Simulation summary

[r2SCAN meta-GGA] CaAl2O4 in P21/m, (010) surface: NH3 adsorption energy with the functional used in this calculation = -0.90 eV
[r2SCAN meta-GGA] (0001) ilmenite-type zinc metatitanate surface, slab: large: NH3 adsorption energy with the functional used in this calculation = -1.07 eV